First-principles data

Formula & System & Method & Remark & Result \\
\hline
clean (10-10) surface of AlN & surface Al atom (bonded to 3 N, and to F of the adsorbate; 0.8 Å below the adsorbate-free surface's top heavy atom; one of 3 alike) beside reacted F2 (split into 2 × F (on Al)), adsorption density 1.08 nm⁻² & r2SCAN on r2SCAN+rVV10 geometries & other products may be lower & Bader charge of Al (ground state) 2.43 e; Bader charge of Al (with the core hole, counting its charge) 2.77 e; range of the initial-state Al 2p3/2 shifts over the like atoms (highest less lowest) 0.20 eV \\
bare a-Al2O3 & surface Al atom (bonded to 3 O, and to 2 O of the adsorbate; 0.5 Å below the adsorbate-free surface's top heavy atom) beside reacted acetylacetone (enol) (split into C5H7O2 (on Al) and H (on O)), adsorption density 0.90 nm⁻² & r2SCAN on r2SCAN+rVV10 geometries & one small patch, and a learned potential made the glass; other products may be lower & Bader charge of Al (ground state) 2.51 e; Bader charge of Al (with the core hole, counting its charge) 2.99 e \\